Simulation summary

Compound; Symmetry; Method; Theoretical band gap [eV]
trigonal B4P3As; P3m1, No. 156; evGW0@r2SCAN; 1.7